Calculated properties

pristine TiN (100) facet, C atom (bonded to H and C, and to Ti of the surface; one of 2 alike) of intact adsorbed C2H2, adsorption density 0.86 nm⁻² by PBEsol ΔSCF on r2SCAN+rVV10 geometries (remark: its lab check passed, but had no case like this) → core-level C 1s binding energy (from the Fermi level, calibrated to one measured line) 282.48 eV
1T-hafnium disulfide, silver interstitial defect (Ag_i) by r2SCAN+rVV10 → Bader charge of the Ag atom (defect charge +1) 0.52 e
Ga7AlAs8 [F-43m], Rh on Ga's site, an ordered alloy, on the 4a site with 4 As neighbours at a mean 2.46 Å by HSE06 (remark: unreliable, as a larger cell changes the relaxation energy greatly) → relaxation energy (hole capture at charge -1) 0.13 eV, mean phonon energy (hole capture at charge -1) 24 meV
gaseous InBr3(PMe3), name: tribromo(trimethylphosphine)indium by G0W0@ωB97X-D3(BJ)//ωB97X-D3(BJ) (remark: not checked against measurements) → binding energy of occupied level 14 (counted from the highest, with levels of like energy grouped) 23.8 eV, binding energy of occupied level 15 (counted from the highest, with levels of like energy grouped) 24.7 eV, binding energy of occupied level 16 (counted from the highest, with levels of like energy grouped) 24.9 eV, binding energy of occupied level 17 (counted from the highest, with levels of like energy grouped) 25.7 eV
clean (101) face of TiO2 in the anatase structure, Si atom (in Cl2HSi; bonded to H and 2 Cl, and to O of the surface) of reacted SiHCl3 (split into Cl2HSi (on O and Ti) and Cl (on Ti)), adsorption density 0.86 nm⁻² by r2SCAN ΔSCF on r2SCAN+rVV10 geometries (remark: not checked against measurements; other products may be lower) → core-level Si 2p3/2 binding-energy shift (relative to Si bonded to H and 3 Cl in gaseous SiHCl3) -1.35 eV, initial-state part of the Si 2p3/2 shift (relative to Si bonded to H and 3 Cl in gaseous SiHCl3) -0.08 eV, final-state (screening) part of the Si 2p3/2 shift (relative to Si bonded to H and 3 Cl in gaseous SiHCl3) -1.27 eV
amorphous-phase InGaZnO4, Ga atom (bonded to 4 O; 2.98 Å from the defect) at an O vacancy holding one H (charge -1; as H on metal; the missing O was bonded to 2 In and 2 Zn; nearest metals Zn at 1.8 Å, Zn at 2.0 Å, In at 2.1 Å, In at 2.6 Å and Zn at 3.8 Å) by r2SCAN (remark: not checked against measurements; a learned potential made the glass; it may ionize in a larger cell; metals trap two of the electrons, and in HSE06 such forms are almost never as stable as charge +1; without the cell's charged background, about 0.2 eV higher per unit of positive charge; with the core hole its sign may differ) → initial-state Ga 1s binding-energy shift (relative to its element's mean in the defect-free film) 0.09 eV, initial-state Ga 1s binding-energy shift (relative to the same atom without the defect) 0.21 eV
a-InGaZnO (In:Ga:Zn = 3:1:2) with one O atom replaced by F by DD-PBE0 (remark: a learned potential made the glass; not checked against measurements; the sites that gave a value needn't be typical; some of the neutral vacancies are shallow in r2SCAN, and may ionise in a larger cell) → standard deviation over sites of the Fermi level, counted upwards from the conduction band minimum, at which the ion takes two electrons and parts into a neutral O vacancy and a distant ion (charge +1) 0.30 eV
a Si vacancy near the interface of SiO2 on 4H-SiC(1-100), 1.0 Å into the 4H-SiC from interface 1, at a site bonded to 3 C + 1 O by HSE06 (remark: one site in one model; the defect moves or rebonds away from this site; includes a wider rearrangement of the stack; this method missed its lab check; includes rebonding) → vertical level above valence band of 4H-SiC (charge +1 to 0) 2.83 eV, relaxation energy after the vertical transition (charge +1 to 0) 1.24 eV, vertical level above valence band of 4H-SiC (charge 0 to +1) 0.58 eV, relaxation energy after the vertical transition (charge 0 to +1) 1.01 eV, mass-weighted displacement ΔQ between the charge states (+1/0) 8.3 amu^½ Å
α-cristobalite SiO2(101) with a single-silanol density of 4.9 nm⁻², band of the bend of OH bonded to Si (mixed with the Si-O stretch of O bonded to Mo and Si; 2 modes per cell) at the reacting site before the step O-Mo(NMe2)3* → O-MoH(NMe2)2* + MeN=CH2 (earlier: Mo(NMe2)4 binds at O-H and loses NMe2 as HNMe2), A_cell = 1.6 nm² by rev-vdW-DF2 (remark: not checked against measurements) → infrared intensity (per cell, field normal to the surface) 290 km/mol
reaction Al(dmap)I* → Al(dmap)* + I* on Al/Cu-terminated θ-CuAl2(101), dmap: 1-dimethylamino-2-propoxide by rev-vdW-DF2 (remark: this method missed its lab check) → activation barrier from the adsorbed reactant 0.27 eV
amorphous HfO2 surface with 6.7 nm⁻² OH, modified by OH→Br replacement at 6.7 nm⁻², recoil ejection of HfBr2 from the surface, HfBr2 given 11.31 eV along the outward surface normal as one unit, bound by 2 Hf-O and 1 Hf-Br bonds, Hf 2.07 Å beneath the top atom, 1.19 nm² cell, T = 0 K, one MD run, leaving fragment counted as the kicked atoms and any ligands that stayed on them, without those that detached by r2SCAN molecular dynamics (remark: may be off, as the trajectory didn't conserve energy well; a learned potential made the glass) → kinetic energy of the departing fragment along the normal (at 191.23 fs) 3.80 eV, kinetic energy of the departing fragment along the normal (at 227.13 fs) 3.56 eV, kinetic energy of the departing fragment along the normal (at 262.97 fs) 2.84 eV, kinetic energy of the departing fragment along the normal (at 307.73 fs) 1.69 eV, kinetic energy of the departing fragment along the normal (at 363.93 fs) 1.05 eV
ordered Hf0.5Zr0.5O2 [Pc], silicon atom occupying a hafnium lattice site next to a vacant oxygen site (SiHf–VO), polar orthorhombic phase, Hf and Zr in alternate (001) planes, charge -1, spin 1/2, on the O site with 2 Hf and 1 Zr at a mean 2.11 Å, about C1 symmetry, nucleus: O with 1 Hf at 2.02 Å and 2 Zr at 2.03 to 2.10 Å, 3.1 Å from the atom with the most spin by PBEsol on HSE06 geometries → isotropic ¹⁷O hyperfine coupling a -9.00 MHz, axial ¹⁷O hyperfine coupling b (A∥ = a + 2b) -1.03 MHz, quadrupole coupling eQVzz/h of ¹⁷O -1.00 MHz, net spin on the atom (in its Voronoi cell) 0.020 electrons